DFT results

hybrid DFT (HSE06) run on Ge on Hf's site in a stack of monoclinic HfO2(010) between Mo(110) electrodes with 5.6 more O per nm², 2.8 Å from the electrode's outer plane at interface 1, at a site bonded to 7 O, 9.4×10¹³ per cm² (remark: one site in one model; includes another atom's leaving its site; a hybrid's energy for a metal is a doubtful reference; not checked against measurements) finished: formation energy E_f with EF set by the electrode (Ge and hcp Hf references) = 5.70 eV
hybrid DFT (HSE06) run on Al replacing Hf in the TiN(001)/m-HfO2(010)/TiN(001) stack with 3.7 additional O per square nanometre, 8.4 Å from the electrode's outer plane at interface 1, in the monoclinic HfO2, at a site bonded to 7 O, 9.4×10¹³ per cm² (remark: one site in one model; a hybrid's energy for a metal is a doubtful reference; not checked against measurements) finished: E^f with the electron chemical potential at the electrode Fermi level, referred to elemental fcc Al and hcp Hf = 2.62 eV
DFT (r2SCAN) run on Mg substituting for Hf in amorphous HfO2 sandwiched between Ru(0001) electrodes, 2.9 Å from the electrode's outer plane at interface 1, at a site bonded to 5 O + 3 Ru, 10.5×10¹³ per cm² (remark: one site in one model; includes a wider rearrangement of the stack; not checked against measurements) finished: E_f at the electrode's Fermi level vs. hcp Mg and hcp Hf = 2.13 eV
hybrid DFT (HSE06) run on H substituting for O in amorphous Al2O3 sandwiched between Ru(0001) electrodes, 8.1 Å from the electrode's outer plane at interface 1, in the amorphous Al2O3, at a site bonded to 3 Al, 10.5×10¹³ per cm² (remark: one site in one model; includes another atom's leaving its site; includes a wider rearrangement of the stack; run without spin; not checked against measurements) finished: ΔEf at the gate-electrode Fermi level, H2 and O2 molecules as references = 2.11 eV